Crystal  Symmetry  System  Method  Remark  Result
FeP₂ (101) grown on Cu₂ZnSnSe₄ (100)  -  -  r2SCAN+rVV10 with HSE06 band edges  -  band offset VBM(film) − VBM(substrate) -0.171 eV; band offset CBM(film) − CBM(substrate) 0.680 eV
single-layer TiS₃ on a HfN (100) electrode  -  -  r2SCAN+rVV10 with HSE06 band edges  the sheet didn't stay whole; this method failed a lab check: a barrier's change between two contacts, against spectra  electron barrier height 0.0975 eV; hole barrier height 1.02 eV
rhombohedral GeTe (112̄0)/CuGaS₂ (110) interface  -  -  r2SCAN+rVV10  -  work of separation (WoS) 0.413 J m-2; shortest nearest-neighbour distance across the interface 2.48 Å; interface dipole Δ -0.504 eV
single-layer WSi₂N₄ on a Zn (0001) electrode  -  -  r2SCAN+rVV10 with HSE06 band edges  this method failed a lab check: a barrier's change between two contacts, against spectra  electron barrier height 0.962 eV; hole barrier height 1.73 eV
NiB (110)/AlInN₂ (100) [wurtzite (11-20)] interface  -  -  r2SCAN+rVV10  -  shortest nearest-neighbour distance across the interface 1.47 Å; interface dipole Δ 0.393 eV
MgF₂ (100) grown on CsHgF₃ (100)  -  -  r2SCAN+rVV10 with HSE06 band edges  -  band offset VBM(film) − VBM(substrate) -2.59 eV; band offset CBM(film) − CBM(substrate) 4.71 eV
C2 V3  Cmcm  -  r2SCAN+rVV10  -  adhesion energy per unit area on Mg(0001) calculated with r2SCAN+rVV10 2.36 J m-2; wetting ratio with the magnesium (0001) surface calculated using r2SCAN with the rVV10 van der Waals correction 1.667
MoTe2 on Bi2Te3  -  -  r2SCAN+rVV10 with HSE06 band edges  unreliable, as it has next to no gap  band offset CBM(top layer) − CBM(bottom layer) 1.25 eV
ScPt (110)/Ag₂BaSnSe₄ (010)  -  -  r2SCAN+rVV10 with HSE06 band edges  this method failed a lab check: a barrier's change between two metals on one substrate  electron barrier height 0.307 eV; hole barrier height 0.566 eV
P-3m1 SnS2(0001) on P21/c Ba2Bi2O5(100)  -  -  r2SCAN+rVV10 with HSE06 band edges  -  band offset VBM(film) − VBM(substrate) -1.19 eV; band offset CBM(film) − CBM(substrate) -1.64 eV
MoP₂ (010)/GaTe (201̄) interface  -  -  r2SCAN+rVV10  -  shortest nearest-neighbour distance across the interface 3.00 Å; interface dipole Δ 0.531 eV
P63/m Si3N4(10-10) on I4/mmm Ba2ZrO4(001)  -  -  r2SCAN+rVV10  -  work of separation (WoS) 2.14 J m-2; shortest nearest-neighbour distance across the interface 1.62 Å; interface dipole Δ 3.74 eV
Nb₄AlC₃ (0001)/Au (111) interface, fit 2  -  -  r2SCAN+rVV10  -  work of separation (WoS) 3.83 J m-2; shortest nearest-neighbour distance across the interface 2.68 Å; contact potential difference V_CPD -0.689 eV
RbCaF₃ (110) grown on Cu₂GeSe₃ (010), fit 2  -  -  r2SCAN+rVV10 with HSE06 band edges  -  band offset VBM(film) − VBM(substrate) -5.09 eV; band offset CBM(film) − CBM(substrate) 3.15 eV
SrTe (100)/hexagonal MoTe₂ (0001) interface  -  -  r2SCAN+rVV10  -  work of separation (WoS) 0.311 J m-2; shortest nearest-neighbour distance across the interface 3.71 Å; interface dipole Δ -0.186 eV
2D heterostructure SnS/GeBi₂Te₄  -  -  HSE06 with r2SCAN's spin-orbit shift  -  calculated Eg(top layer) 2.13 eV
TiIrGe  Pnma  (112) surface  r²SCAN  -  specific surface energy 1.7 J m-2
VH₂ (111)/MoSe₂ (0001) interface  -  -  r2SCAN+rVV10  this method failed a lab check: work of separation  work of separation (WoS) 0.359 J m-2
Hf₃AlN (001)/K₂Se (110) interface  -  -  r2SCAN+rVV10  -  shortest nearest-neighbour distance across the interface 2.66 Å; interface dipole Δ 1.75 eV
Fm-3m Yb(110) on P-4m2 CdZnTe2(100) [zincblende (110)]  -  -  r2SCAN+rVV10  -  shortest nearest-neighbour distance across the interface 3.02 Å; interface dipole Δ -0.999 eV
CaMoO₄ (101)/Ca₂SiO₄ (110) interface  -  -  r2SCAN+rVV10  -  work of separation (WoS) 1.05 J m-2; shortest nearest-neighbour distance across the interface 2.24 Å; interface dipole Δ 1.06 eV
hexagonal GaN (112̄0)/trigonal Si₃N₄ (101̄0) interface  -  -  r2SCAN+rVV10  -  work of separation (WoS) 2.15 J m-2; shortest nearest-neighbour distance across the interface 1.72 Å; interface dipole Δ -2.27 eV
IrSi on Si(001)  -  -  r²SCAN  -  interface energy 1.26 J m-2
PtSn (101̄1)/InGaSb₂ (001) [zincblende (100)] interface  -  -  r2SCAN+rVV10  this method failed a lab check: work of separation  work of separation (WoS) 1.87 J m-2